Computed values

Formula; Symmetry; Case; Functional; Result
wolframite-type MgWO4; P2/c; +1.12% shear strain between [100] and [010]; PET-OMat-S+D3(BJ) (machine-learned potential); "energy relative to the unstrained structure 0.284 meV/atom; shearing stress (τ) 0.721 GPa"
Sr2RuGa; R3m; -0.75% biaxial strain in the (0001) plane; PET-MAD-S 1.6 (machine-learned potential); "energy relative to the unstrained structure 1.106 meV/atom; mean in-plane stress σ_∥ (positive = tensile) -0.771 GPa"